Simulation summary

Task: estimate the r2SCAN+U result for W2TiO6 (space group Pmn2_1).
Answer: magnetic moment 0.00 μ_B/atom

Q: What does PBEsol give for V2PdZn (space group P4/mmm)?
A: The magnetic moment is 0.00 μ_B/atom.